clean (111) surface of copper, reaction SiMe3(NMe2) → C5H14NSi* + H* (by C-H scission; SiMe3(NMe2) = (dimethylamino)trimethylsilane), simulation cell cross-section 0.88 nm² | r2SCAN+rVV10 | transition-state Bader charge of the reacting Cu atom 0.07 e | transition-state Bader charge of the reacting C atom 0.58 e | transition-state Bader charge of the reacting H atom -0.28 e